First-principles data

With GGA-PBEsol, we obtain for neutral Y on the Pt site in YPt2Ni3 [#191] (36-atom cell) (remark: doubtful) a cell spin magnetic moment of 3.365 μB.
With GGA-PBEsol, we obtain for a neutral Zn-on-Sc antisite (site 3 of 3) in Sc6ZnGeN8 [P-42m] (32-atom cell) (remark: doubtful: the k-mesh, or the interpolation on it, may be too coarse) a cell spin magnetic moment of 0.333 μB and a largest single-site spin moment (m_max) of 0.026 μB.
Calculations on Co replacing Cr in Na2ScCrO4 [#10] (1 in 4) with r²SCAN yield a cell spin magnetic moment of 13 μB.
Calculations on N replacing O (4-fold site) in Ca2ScMoO6 [#12] (16.7% N) with r²SCAN yield a cell spin magnetic moment of 0.000 μB and a largest single-site spin moment (m_max) of 0.000 μB.
Calculations on a neutral S monovacancy in Ba3OS2 [#164] (24-atom cell) with GGA-PBEsol (remark: doubtful: the moment doesn't fit the electron count, so bands are partly filled on this k-mesh) yield a cell spin magnetic moment of 1.111 μB and a largest single-site spin moment (m_max) of 0.020 μB.
With r2SCAN+D3(BJ)-ATM, we obtain for As replacing O (next to 1 Si) in sillimanite (Al2SiO5) [#62] (1 in 20) a cell spin magnetic moment of 1 μB and a largest single-site spin moment (m_max) of 0.345 μB.
With r2SCAN+D3(BJ), we obtain for Cd replacing Ga (site 2 of 4) in 4H-GaSe (4.17% Cd) (remark: doubtful) a cell spin magnetic moment of 0.125 μB and a largest single-site spin moment (m_max) of 0.019 μB.
Calculations on Te replacing Br in RbBrCl2 [#194] (1 in 8) with r²SCAN yield a cell spin magnetic moment of 1 μB and a largest single-site spin moment (m_max) of 0.464 μB.
Calculations on Pd replacing Ta in Zn3Ta2O8 [#15] (1 in 4) with GGA-PBEsol yield a cell spin magnetic moment of 1 μB and a largest single-site spin moment (m_max) of 0.271 μB.
Calculations on C replacing N (site 4 of 4) in ZnAl4GeN6 [#8] (1 in 18) with r²SCAN yield a cell spin magnetic moment of 1 μB and a largest single-site spin moment (m_max) of 0.408 μB.
Calculations on a neutral N monovacancy (next to 3 Al and 2 Sc) in ScAl2N3 [#187] (48-atom cell) with DFT-LDA (remark: doubtful) yield a cell spin magnetic moment of 0.060 μB and a largest single-site spin moment (m_max) of 0.003 μB.
Calculations on Nb replacing Hf in MnHfF6 [#225] (1 in 4) with r²SCAN yield a cell spin magnetic moment of 21 μB and a largest single-site spin moment (m_max) of 4.445 μB.
With r²SCAN, we obtain for Al replacing Ge in Ti2GeO6 [#15] (1 in 4) a cell spin magnetic moment of 1 μB and a largest single-site spin moment (m_max) of 0.185 μB.
With TM, we obtain for Mn replacing Ir in CeIrIn5 [#123] (1 in 4) (remark: doubtful) a cell spin magnetic moment of 6.138 μB.
With WC, we obtain for a neutral In monovacancy (site 1 of 2) in KScIn2Br6 [#146] (30-atom cell) (remark: doubtful) a cell spin magnetic moment of 0.358 μB and a largest single-site spin moment (m_max) of 0.080 μB.
With HISS, we obtain for a neutral Gd monovacancy in GdSnO [#129] (24-atom cell) a cell spin magnetic moment of 49.07 μB and a largest single-site spin moment (m_max) of 6.909 μB.
Calculations on V substituting for Hf in HfZr2SnSe8 [P-3m1] (1 in 4) with r2SCAN+D3(BJ) (remark: doubtful) yield a cell spin magnetic moment of 1.031 μB.
With DFT-LDA, we obtain for Cu substituting for Cd (site 1 of 2) in Cd2Zn2Se3Te [R3m] (1 in 8) (remark: doubtful: the moment doesn't fit the electron count, so bands are partly filled on this k-mesh) a cell spin magnetic moment of 0.540 μB and a largest single-site spin moment (m_max) of 0.144 μB.
With GGA-PBEsol, we obtain for Bi replacing Sn in SnGe2N4 [#122] (1 in 4) (remark: doubtful: the moment doesn't fit the electron count, so bands are partly filled on this k-mesh) a cell spin magnetic moment of 0.778 μB and a largest single-site spin moment (m_max) of 0.121 μB.
With HSE03, we obtain for Er replacing Cd in CdSe [#225] (1 in 16) a cell spin magnetic moment of 2.75 μB and a largest single-site spin moment (m_max) of 2.708 μB.
Calculations on Li replacing Ni in monoclinic NiWO4 (1 in 4) with r²SCAN (remark: not the ground state; doubtful: two programs disagree under PBEsol) yield a cell spin magnetic moment of 5 μB.
Calculations on a neutral Cu monovacancy in K3CuC4N4 [#161] (48-atom cell) with r²SCAN yield a cell spin magnetic moment of 1 μB and a largest single-site spin moment (m_max) of 0.255 μB.
Calculations on a neutral Rb monovacancy (site 2 of 2) in Rb4KI5 [#71] (30-atom cell) with r²SCAN yield a cell spin magnetic moment of 0.998 μB and a largest single-site spin moment (m_max) of 0.129 μB.
With r2SCAN+rVV10, we obtain for Co replacing Hg in stannite Cu2HgSnS4 (1 in 4) a cell spin magnetic moment of 3 μB and a largest single-site spin moment (m_max) of 2.319 μB.